Simulation summary

the gas-phase reaction Rh(EtCp)(chd) → Rh(EtCp) + chd, chd: 1,3-cyclohexadiene
functional: CCSD(T)//PBE0-D3(BJ)
remark: not checked against measurements
bond dissociation enthalpy at 298 K: 364.2 kJ/mol

the gas-phase reaction BCl2(OiPr) → BCl2 + OiPr
functional: CCSD(T)//PBE0-D3(BJ)
remark: not checked against measurements
bond dissociation enthalpy at 298 K: 577.7 kJ/mol

gas-phase reaction Nb(O)Et3 → Nb(O)Et2 + Et
functional: r2SCAN-D4//PBE0-D3(BJ)
remark: not checked against measurements
bond dissociation enthalpy at 298 K: 240.3 kJ/mol

gas-phase reaction GaCl3(AsH3) → GaCl3 + AsH3
functional: ωB97M-V//PBE0-D3(BJ)
remark: this method missed its lab check
bond dissociation enthalpy at 298 K: 48.9 kJ/mol
reaction free energy at 298 K and 1 bar: 9 kJ/mol
reaction free energy at 500 K and 1 bar: -21 kJ/mol
reaction free energy at 700 K and 1 bar: -50 kJ/mol

gas-phase reaction MgCp2(AsH3) → MgCp2 + AsH3
functional: PBE0-D3(BJ)
remark: not checked against measurements; a ligand is only loosely held
bond dissociation enthalpy at 298 K: 7.1 kJ/mol
ΔrS(298 K, 1 bar): 86 J/(mol K)

the gas-phase reaction Zn(acac)2(NCMe) → Zn(acac)2 + MeCN, NCMe: acetonitrile, acac: acetylacetonato
functional: ωB97M(2)//PBE0-D3(BJ)
remark: not checked against measurements; a ligand is only loosely held
bond dissociation enthalpy at 298 K: 21.3 kJ/mol

the gas-phase reaction TiCpMe3 → TiCpMe2 + Me
functional: PBE0-D3(BJ)
bond dissociation enthalpy at 298 K: 227.2 kJ/mol
ΔrS(298 K, 1 bar): 163 J/(mol K)

the gas-phase reaction WO(NMe2)4 → WO(NMe2)3 + NMe2
functional: CCSD(T)//PBE0-D3(BJ)
remark: not checked against measurements
bond dissociation enthalpy at 298 K: 229.2 kJ/mol

gas-phase reaction GaH2(iBu) → GaH2 + iBu
functional: ωB97M(2)//PBE0-D3(BJ)
remark: not checked against measurements
bond dissociation enthalpy at 298 K: 307.8 kJ/mol

gas-phase reaction HfCpMe3 → HfCpMe2 + Me
functional: PBE0-D3(BJ)
remark: not checked against measurements
bond dissociation enthalpy at 298 K: 318.6 kJ/mol
ΔrS(298 K, 1 bar): 181 J/(mol K)

gas-phase reaction Mo(C6H6)(CO)3 → Mo(C6H6)(CO)2 + CO
functional: r2SCAN-D4//PBE0-D3(BJ)
remark: this method missed its lab check
bond dissociation enthalpy at 298 K: 241.8 kJ/mol

gas-phase reaction InMe2Br → InMe2 + Br
functional: ωB97M(2)//PBE0-D3(BJ)
remark: not checked against measurements
bond dissociation enthalpy at 298 K: 372.4 kJ/mol

gas-phase reaction Ir(iPr-amd)(chd) → Ir(iPr-amd) + chd, chd: 1,3-cyclohexadiene, iPr-amd: N,N'-diisopropylacetamidinato
functional: PBE0-D3(BJ)
remark: not checked against measurements
bond dissociation enthalpy at 298 K: 418.2 kJ/mol
ΔrS(298 K, 1 bar): 207 J/(mol K)

gas-phase reaction SnHI3 → SnHI2 + I
functional: ωB97M-V//PBE0-D3(BJ)
bond dissociation enthalpy at 298 K: 230.1 kJ/mol
reaction free energy at 298 K and 1 bar: 186 kJ/mol
reaction free energy at 500 K and 1 bar: 155 kJ/mol
reaction free energy at 700 K and 1 bar: 124 kJ/mol

gas-phase reaction SnMe2(NMe2)2 → SnMe2(NMe2) + NMe2
functional: ωB97M-V//PBE0-D3(BJ)
remark: not checked against measurements
bond dissociation enthalpy at 298 K: 252.7 kJ/mol
reaction free energy at 298 K and 1 bar: 196 kJ/mol
reaction free energy at 500 K and 1 bar: 156 kJ/mol
reaction free energy at 700 K and 1 bar: 117 kJ/mol

the gas-phase reaction Ru(PF3)5 → Ru(PF3)4 + PF3
functional: CCSD(T)//PBE0-D3(BJ)
bond dissociation enthalpy at 298 K: 179.6 kJ/mol